First-principles data

| Formula | Symmetry | Case | Functional | Remark | Result |
|---|---|---|---|---|---|
| the reaction Al(C2H5)2(Cp)* → Al(C2H5)2* + (Cp)* on Al/Ni-terminated NiAl(110) | - | - | RPBE//rev-vdW-DF2 | no saddle was found on the path; the reactant is unbound in this method, so this means little | energy of the proposed path's top above the adsorbed reactant 0.06 eV |
| Al(CH3)2 adsorbed on the Mo(321) surface | - | - | rev-vdW-DF2 | - | net Bader charge on the adsorbate 0.11 e; work function change on adsorption (one adsorbate per 1.11 nm²) -0.14 eV; highest harmonic wavenumber of the adsorbate 3001 cm-1 |
| single-layer MoS2 | - | one impact of a neutral 15 eV Ar atom, θ = 0° from the surface normal, impact parameters b_1 = 1.44 Å and b_2 = 1.89 Å (both top-layer S), T_slab = 0 K, depth = 0 at the topmost host atom, negative above | r2SCAN molecular dynamics | one trajectory, not a mean | gain in potential energy (at 1.3 fs) -0.02 eV; gain in potential energy (at 8.9 fs) 0.09 eV; gain in potential energy (at 16.6 fs) 0.90 eV; gain in potential energy (at 24.8 fs) 3.90 eV; gain in potential energy (at 32.7 fs) 7.67 eV; gain in potential energy (at 38 fs) 9.31 eV |
| c-Si | - | pair made of substitutional Ga and substitutional Ga, charge -1, spin 1/2, about D3d symmetry, nucleus: Si with 4 Si at 2.36 Å, 4.39 Å from the atom with the most spin, mean of 6 alike | HSE06 | the isotropic part lacks core polarization | isotropic ²⁹Si hyperfine coupling a 1.90 MHz; axial ²⁹Si hyperfine coupling b (A∥ = a + 2b) -0.19 MHz |
| product complex of the gas-phase reaction Ti(N(CH3)2)4 + Si(OH)(NH2)3 → Ti(OSi(NH2)3)(N(CH3)2)3 + HN(CH3)2 | - | singlet; second reactant: a molecular model of a silanol on nitride; surface modeled: silicon nitride | r2SCAN-D4//ωB97X-D3(BJ) | not checked against measurements | enthalpy at 298 K relative to the separated reactants -121.1 kJ/mol |
| a free-standing (-101) film of 8 cation layers cut from monoclinic (P21/c) HfO2 | - | at -1.5% biaxial strain, bare | LDA on r2SCAN+rVV10 geometries | not checked against measurements | surface energy (mean of both faces, relative to the equally strained crystal) 1.8 J/m²; energy relative to the bulk monoclinic (P21/c) phase without strain 458.6 meV per cation; energy of the equally strained crystal that it was cut from relative to the bulk monoclinic (P21/c) phase without strain -1.3 meV per cation; magnitude of the difference between its faces' vacuum levels 0.00 eV |
| CaPd2Si2 | I4/mmm | crystal structure from r2SCAN | r2SCAN + Boltzmann transport with a constant mean free path | not checked against measurements | transverse orbital magnetoresistance Δρ/ρ (averaged over three axes, with field times mean free path at 100 T nm) 1.2 %; transverse orbital magnetoresistance Δρ/ρ (averaged over three axes, with field times mean free path at 1000 T nm) 34 %; longitudinal orbital magnetoresistance Δρ/ρ (averaged over three axes, with field times mean free path at 100 T nm) 0.69 %; longitudinal orbital magnetoresistance Δρ/ρ (averaged over three axes, with field times mean free path at 1000 T nm) 19 % |
| gas-phase dissociation BH(OMe)⁻ → BH⁻ + OCH3 | - | - | ωB97M-V//ωB97X-D3(BJ) | not checked against measurements | dissociation energy at 0 K 5.02 eV |
| Al | Fm-3m | vanadium (V, which isn't a vacancy) on Al's site | r2SCAN | the same calculation in PBEsol missed its lab check | relaxation volume -3.0 Å³; slope of the formation energy with tensile biaxial strain in the (111) plane 20 meV/%; slope of the formation energy with tensile strain under uniaxial stress along [100] 6 meV/% |
| gaseous SnCl3 | - | - | PBE0-D3(BJ) | - | Sn-Cl distance (centre to ligand) 2.331 Å; intrinsic atomic orbital charge on the central Sn 1.00 e; Bader charge on the central Sn 1.58 e |
| a-SiO2 terminated by OH at an areal density of 4.1 nm⁻² | - | band of the Si-O stretch of OH bonded to Si (mixed with the motion of the slab's own bonds; bend of OH bonded to Si; 6 modes per cell) at the reacting site before the step O-H* + O-MoCl4* → (O)2MoCl3* + HCl (earlier: MoCl5 binds at O-H and loses Cl as HCl), cell area 1.5 nm² | rev-vdW-DF2 | such values missed their lab check in r2SCAN+rVV10; one small patch, and a learned potential made the glass | harmonic wavenumber (intensity-weighted mean) 969 cm-1 |
| unsupported 8-cation-layer ZrO2 (100) slab cleaved from the centrosymmetric orthorhombic Pbcn phase | - | indices in the a, b, c = 5.0, 5.6, 5.2 Å setting, adsorbate-free | r2SCAN on r2SCAN+rVV10 geometries | not checked against measurements | energy of the crystal that it was cut from relative to the bulk monoclinic (P21/c) phase 125.9 meV per cation |
| gaseous MoSF4⁺ | - | doublet, rearranged, cation of: tetrafluorosulfidomolybdenum | ωB97X-D3(BJ) | - | lowest Hirshfeld spin population on one F atom 0.02; highest Hirshfeld spin population on one F atom 0.12 |
| antiperovskite CTlY3 | - | crystal structure from r2SCAN | r2SCAN + Boltzmann transport with a constant relaxation time | this method missed its lab check on Hall coefficients for a constant mean free path; its Fermi surface is small, so slight doping could change this greatly | ordinary weak-field Hall coefficient at 295 K (negative if electron-like) -327 ×10⁻¹⁰ m³/C |
| hexagonal La2O3 | P-3m1 | Zn on La's site, net spin 0 μB at charge -1 and 1 μB at charge -2 | HISS | one charge is never the lowest (negative U); one vibration describes it poorly; such values missed their lab check | Huang Rhys factor (charge -1, from the geometry of charge -2) 54; effective phonon energy (charge -1, along the -1/-2 configuration coordinate) 29 meV; effective phonon energy (charge -2, along the -1/-2 configuration coordinate) 19 meV |
| 4H-CSi | - | pair made of a substitutional P impurity at the Si site and a substitutional F impurity at the C site, 4H polytype, charge +2, on the C site with 4 Si at 1.89 Å and the Si site with 4 C at 1.89 to 1.90 Å, atom: F with 2 Si at 1.83 to 1.84 Å, part of the defect | r2SCAN | - | Bader charge of F (ground state) -0.98 e |
| gas-phase dissociative electron attachment e⁻ + ZnEt2(NH3) → ZnEt(NH3) + C2H5⁻ | - | - | ωB97M-V//ωB97X-D3(BJ) | not checked against measurements | thermochemical threshold energy at 0 K 3.15 eV |
| In-Ga-O in the amorphous phase (In:Ga at. ratio 3:1) | - | O atom (bonded to 2 In and 2 Ga; 2.67 Å from the defect) at interstitial H (charge -1; as H on metal; nearest metals In at 1.7 Å, Ga at 2.3 Å, In at 3.0 Å, Ga at 3.2 Å and Ga at 3.2 Å) | r2SCAN | not checked against measurements; a learned potential made the glass; the structure isn't a minimum in HSE06; usually not the lowest form at this charge; includes a lasting rearrangement of the glass; without the cell's charged background, about 0.2 eV higher per unit of positive charge; with the core hole its sign may differ | initial-state O 1s binding-energy shift (relative to its element's mean in the defect-free film) 0.67 eV; initial-state O 1s binding-energy shift (relative to the same atom without the defect) 0.01 eV |
| hydroxylated α-Al2O3(0001) surface with 15.3 bridging OH groups per nm² | - | surface O atom (bonded to H and 2 Al, and to Al of the adsorbate; donating 2 H bonds to O; 0.1 Å above the adsorbate-free surface's top heavy atom) beside intact adsorbed AlMe2Cl, adsorption density 0.73 nm⁻² | HSE06 ΔSCF on r2SCAN+rVV10 geometries | its lab check passed, but had no case like this | core-level O 1s binding energy (from the vacuum level of the adsorbate-free surface, calibrated to one measured line) 536.39 eV; core-level O 1s binding-energy shift (relative to the substrate's own line) 2.23 eV |
| transition state of the gas-phase reaction MoH2Cp2 + SiH3OSiOSiH3 → MoH(SiH(OSiH3)2)Cp2 | - | singlet path; second reactant: a molecular model of a twofold Si, which is a silylene; surface modeled: silica | ωB97X-D3(BJ) | - | magnitude of the imaginary frequency 218 cm-1; C-Si distance (additional bond between the two reactants) 2.62 Å; C-Si Mayer bond order (additional bond between the two reactants) 0.17; total Hirshfeld charge on the first reactant's atoms 0.03 e |
| the gas-phase dissociative electron attachment e⁻ + VO(OMe)2 → V(OMe)2⁻ + O | - | - | ωB97M-V//ωB97X-D3(BJ) | not checked against measurements; unsure, as CCSD(T) disagrees | thermochemical threshold energy at 0 K 5.36 eV |
| neutral S atom interacting with a neutral Te atom in vacuum | - | spin-polarized (unrestricted), lowest state found | scalar-relativistic LDA | unlike r2SCAN's | net number of unpaired spins (0.3 Å apart) 0.00 |
| amorphous InGaZnO4 of low density (5.24 g/cm³) | - | In atom (neighbours O at 2.08, 2.09, 2.12 and 2.23 Å; H at 1.84 Å; nearest metal Zn at 2.92 Å; 1.84 Å from the defect) at interstitial H (charge -1; as H on metal; nearest metals In at 1.8 Å, In at 1.9 Å, Zn at 2.8 Å, Zn at 3.0 Å and Zn at 3.3 Å) | r2SCAN | such values missed their lab check, which had only other elements; a learned potential made the glass; usually not the lowest form at this charge; includes a lasting rearrangement of the glass | quadrupole coupling C_Q of ¹¹⁵In 215 MHz; field-gradient asymmetry η 0.85 |
| indium interstitial in methylated silica glass (SiCOH) with two methyls per three silicon atoms | - | charge state +1, averaged over cells | HSE06 on r2SCAN geometries | not checked against measurements; the glass is a bond-switching model | barrier to migrate 10 Å from its lowest site 0.78 eV |
| glassy HfOF2 | - | reaction HfCl3* + F* + SiCl4(g) → HfCl4* + SiFCl3(g) at a top Hf atom (originally bonded to 6 F), 1.39 nm² surface cell | rev-vdW-DF2//r2SCAN+rVV10 | not checked against measurements; a state may be metastable; one site of one small amorphous model | reaction energy of the ligand's uptake 0.07 eV |
| conversion of adsorbed Ru(CH2CHCH2)2 and adsorbed oxygen into adsorbed Ru(CH2CHCH2) and adsorbed CH2CHCH2O on Ru(0001) | - | - | optB88-vdW//rev-vdW-DF2 | this method puts whole depositions too far uphill | reaction energy (each species adsorbed separately) 0.73 eV |
| Ga2O3 | C2/m | β-Ga2O3 structure, b < c < a, β = 104°, uniaxial tensile stress along [001] | r2SCAN | - | volume change (at 1% tensile strain) 0.3 %; volume change (at 2.5% tensile strain) 0.8 %; volume change (at 5% tensile strain) 1.3 %; volume change (at 6.2% tensile strain) 1.4 %; volume change (at 7.5% tensile strain) 1.1 %; volume change (at 7.8% tensile strain) 0.8 % |
| clean (001) face of TiSi2 in the C54 structure | - | surface Ti atom (bonded to H and 8 Si, and to C and Al of the adsorbate; 0.1 Å above the adsorbate-free surface's top heavy atom) beside intact adsorbed AlMe2(OiPr), adsorption density 0.64 nm⁻² | r2SCAN on r2SCAN+rVV10 geometries | the thin slab distorts; the surface is metastable, as it has a lower form; a bond of the surface opens | Bader charge of Ti (ground state) 1.29 e; Bader charge of Ti (with the core hole, counting its charge) 0.90 e |
| anatase TiO2(001) surface hydroxylated with 4.7 singly coordinated (terminal) OH per nm² | - | reaction O-H* + HfCl4 → O-HfCl3* + HCl (first ligand exchange), 1.28 nm² surface cell | r2SCAN+rVV10 | - | Bader charge of the reacting H atom at the transition state 0.53 e; Bader charge of the reacting Hf atom at the transition state 2.54 e; Bader charge of the reacting Cl atom at the transition state -0.62 e |
| one V atom on free-standing pristine monolayer 1H-WS2 | - | - | RPBE on r2SCAN+rVV10 geometries | not checked against measurements; assumes that the spin changes freely | barrier to pass through the sheet from where it lands 3.17 eV |
| Ga-Zn-O in the amorphous phase (Ga:Zn at. ratio 1:1) | - | Zn atom (neighbours O at 1.81, 1.90 and 1.90 Å; nearest metal Zn at 2.92 Å; 2.35 Å from the defect) at an O vacancy (charge +2; the missing O was bonded to 1 Ga and 3 Zn; nearest metals Zn at 2.0 Å, Zn at 2.3 Å, Zn at 2.5 Å, Ga at 3.2 Å and Ga at 3.2 Å) | r2SCAN ΔSCF | not checked against measurements; a learned potential made the glass; includes a lasting rearrangement of the glass; without the cell's charged background, about 0.2 eV higher per unit of positive charge | core-level Zn 2p binding-energy shift (relative to its element's mean in the defect-free film) 0.83 eV |
| splitting of CH2NH* into CH2* + NH* on the mixed aluminum/iridium-terminated IrAl(110) surface | - | - | optB88-vdW//rev-vdW-DF2 | not checked against measurements | reaction energy (each species adsorbed separately) 0.12 eV |